Simulation summary

pair of neutral Pd and Au atoms in vacuum, most stable electronic state found; scalar-relativistic r2SCAN; energy of the next electron configuration found above the lowest (1.2 Å apart) 0.54 eV; energy of the next electron configuration found above the lowest (1.3 Å apart) 0.17 eV; energy of the next electron configuration found above the lowest (1.4 Å apart) 0.46 eV; energy of the next electron configuration found above the lowest (1.5 Å apart) 0.58 eV; energy of the next electron configuration found above the lowest (1.6 Å apart) 0.57 eV; energy of the next electron configuration found above the lowest (1.8 Å apart) 0.45 eV